## gas-phase reaction ZrCp2I2 → ZrCp2I + I
a collision-limit estimate on ωB97M(2)//PBE0-D3(BJ) results
remark: not checked against measurements
common logarithm of an upper bound on the high-pressure-limit rate constant in s⁻¹ at 200 °C: -15.1
common logarithm of an upper bound on the high-pressure-limit rate constant in s⁻¹ at 300 °C: -9.5
common logarithm of an upper bound on the high-pressure-limit rate constant in s⁻¹ at 400 °C: -5.6